gaseous InEtCl, name: chloro(ethyl)indium; G0W0@ωB97X-D3(BJ)//ωB97X-D3(BJ) (remark: not checked against measurements); ionization energy of occupied level 13, counted from the highest, degenerate levels grouped: 24.2 eV; ionization energy of occupied level 14, counted from the highest, degenerate levels grouped: 24.7 eV; ionization energy of occupied level 15, counted from the highest, degenerate levels grouped: 24.7 eV; ionization energy of occupied level 16, counted from the highest, degenerate levels grouped: 24.8 eV
gaseous SiF2(OSiMe3), name: difluoro(trimethylsiloxo)silicon; G0W0@ωB97X-D3(BJ)//ωB97X-D3(BJ) (remark: not checked against measurements); ionization energy of occupied level 13, counted from the highest, degenerate levels grouped: 15.8 eV; ionization energy of occupied level 14, counted from the highest, degenerate levels grouped: 16.3 eV; ionization energy of occupied level 15, counted from the highest, degenerate levels grouped: 16.7 eV; ionization energy of occupied level 16, counted from the highest, degenerate levels grouped: 17.5 eV; ionization energy of occupied level 17, counted from the highest, degenerate levels grouped: 18.0 eV; ionization energy of occupied level 18, counted from the highest, degenerate levels grouped: 19.4 eV